Simulation summary

Within DFT (PBEsol), MnP-type PdGe(010) surface (3.6 Å film) is found to have a density of states within about 0.4 eV of the Fermi level of 0.515 states/eV per atom. Within r2SCAN meta-GGA, neutral Ge on the Si site in C1 Ge2 Si1 (No. 115) (32-atom cell) is found to have a density of states within about 0.4 eV of the Fermi level of 0.057 states/eV per atom. Within DFT-LDA, Zr substituting for La in LaYCu2Sb4 (P4mm) (1 in 4) is found to have a density of states within about 0.4 eV of the Fermi level of 0.260 states/eV per atom. A substitutional Bi impurity at the Sb site in Li2 Pt1 Sb1 (No. 216) (1 in 8) was studied in DFT (PBE), where its density of states within about 0.4 eV of the Fermi level equals 0.299 states/eV per atom. Within DFT (PBE), a substitutional Zn impurity at the Au site (site 2 of 3) in Au5 Cu1 Sn6 (No. 148) (10% Zn) is found to have a density of states within about 0.4 eV of the Fermi level of 0.376 states/eV per atom. A substitutional C impurity at the B site (site 2 of 3) in B2 Mo1 (No. 194) (12.5% C) was studied in r2SCAN meta-GGA, where its density of states within about 0.4 eV of the Fermi level equals 0.404 states/eV per atom. Within PBE+D3, Al2 Bi1 Sb1 (No. 99) is found to have a density of states within about 0.4 eV of the Fermi level of 0.228 states/eV per atom. Al1 In3 Mg10 (No. 8) was studied in DFT-LDA, where its density of states within about 0.4 eV of the Fermi level equals 0.350 states/eV per atom. A substitutional Cl impurity at the Se site (next to 3 Nb) in Mo1 Nb1 Se4 (No. 187) (1 in 16) was studied in rev-vdW-DF2, where its density of states within about 0.4 eV of the Fermi level equals 0.296 states/eV per atom. A substitutional Bi impurity at the Ta site in S2 Se2 Ta1 W1 (No. 187) (25% Bi) was studied in DFT-LDA (remark: doubtful: the average over energy may be far from the value at the Fermi level itself, and can even change the other way), where its density of states within about 0.4 eV of the Fermi level equals 0.321 states/eV per atom. Within DFT (PBE), Al2 As1 Ga2 N2 P1 (No. 3) (remark: doubtful) is found to have a density of states within about 0.4 eV of the Fermi level of 0.091 states/eV per atom. A substitutional Cl impurity at the Te site (next to 3 Sc) in Sb1 Sc1 Se1 Te2 (No. 160) (12.5% Cl) was studied in DFT-LDA, where its density of states within about 0.4 eV of the Fermi level equals 0.281 states/eV per atom. Within DFT (PBE), Mo1 Re1 S2 Te2 (No. 44) is found to have a density of states within about 0.4 eV of the Fermi level of 0.393 states/eV per atom. Within rev-vdW-DF2, Pt substituting for Ni in NiSc (P4/mmm) (under +3% of biaxial strain in the (001) plane, 12.5% Pt) is found to have a density of states within about 0.4 eV of the Fermi level of 0.711 states/eV per atom. In on a lattice site (site 2 of 2) in R8 Ge (No. 148) (1 in 32) was studied in r2SCAN meta-GGA, where its density of states within about 0.4 eV of the Fermi level equals 0.151 states/eV per atom. Within r2SCAN+D3(BJ), P substituting for C (site 3 of 4) in Zr2Ta5C7 (C2/m) (1 in 21) is found to have a density of states within about 0.4 eV of the Fermi level of 0.277 states/eV per atom. In2AlAsSb2 (F222) was studied in r2SCAN+D3(BJ), where its density of states within about 0.4 eV of the Fermi level equals 0.361 states/eV per atom. Within r2SCAN meta-GGA, Al1 As1 Ga3 N2 P1 (No. 8) (remark: doubtful) is found to have a density of states within about 0.4 eV of the Fermi level of 0.059 states/eV per atom. A neutral missing W atom (site 2 of 7) in N8 Ta1 W7 (No. 6) (32-atom cell) was studied in DFT (PBEsol), where its density of states within about 0.4 eV of the Fermi level equals 0.392 states/eV per atom. Within DFT-LDA, a substitutional Sb impurity at the Si site (site 4 of 5) in Si5 Sn3 (No. 1) (1 in 20) is found to have a density of states within about 0.4 eV of the Fermi level of 0.212 states/eV per atom. Within DFT (PBE), As2 B5 N3 (No. 160) is found to have a density of states within about 0.4 eV of the Fermi level of 0.077 states/eV per atom. A substitutional In impurity at the Cr site in Cr1 Mo2 N4 W1 (No. 164) (1 in 4) was studied in DFT (PBEsol), where its density of states within about 0.4 eV of the Fermi level equals 0.455 states/eV per atom. Within optB88-vdW, a neutral Se-on-Zr antisite in ZrSeTe (P3m1) (27-atom cell) is found to have a density of states within about 0.4 eV of the Fermi level of 0.228 states/eV per atom. Within DFT-LDA, a substitutional Ag impurity at the Pt site (next to 2 Co, 2 Pt and 6 Si) in Co1 Ni1 Pt2 Si4 (No. 6) (under +0.5% of biaxial strain in the (001) plane (on the ordered crystal's own axes), 25% Ag) is found to have a density of states within about 0.4 eV of the Fermi level of 0.304 states/eV per atom. A neutral Si vacancy in Si4GeC3 (P-43m) (32-atom cell) was studied in r2SCAN meta-GGA, where its density of states within about 0.4 eV of the Fermi level equals 0.108 states/eV per atom. A neutral missing Mo atom in Mo1 N4 Nb1 Zr2 (No. 25) (32-atom cell) was studied in DFT-LDA, where its density of states within about 0.4 eV of the Fermi level equals 0.392 states/eV per atom. A substitutional In impurity at the Mo site (site 2 of 2) in Mo1 N3 W2 (No. 156) (1 in 8) was studied in DFT (PBEsol), where its density of states within about 0.4 eV of the Fermi level equals 0.635 states/eV per atom. A neutral S vacancy in NbMoS2Se2 (P-6m2) (24-atom cell) was studied in r2SCAN+D3(BJ) (remark: doubtful), where its density of states within about 0.4 eV of the Fermi level equals 0.239 states/eV per atom. A neutral missing Mo atom (site 5 of 5) in Mo7 N8 W1 (No. 25) (32-atom cell) was studied in DFT (PBEsol), where its density of states within about 0.4 eV of the Fermi level equals 0.385 states/eV per atom. Within DFT (PBEsol), a neutral missing Hf atom in C1 Hf1 N1 Ti1 (No. 160) (28-atom cell) is found to have a density of states within about 0.4 eV of the Fermi level of 0.196 states/eV per atom. C1 Ga2 O1 (No. 156) was studied in DFT (PBEsol), where its density of states within about 0.4 eV of the Fermi level equals 0.104 states/eV per atom. A substitutional Sn impurity at the Al site in Al1 Au2 Mg1 (No. 194) (1 in 8) was studied in DFT (PBE), where its density of states within about 0.4 eV of the Fermi level equals 0.234 states/eV per atom.